We ran r²SCAN on ZnCsSbBr5Cl in P1 and found that its formation energy is -1.24 eV/atom. We ran r²SCAN on SnNbY in P4/nmm and found that its resistivity times mean free path, ρλ (along c) is 21.52 10⁻¹⁶ Ω m².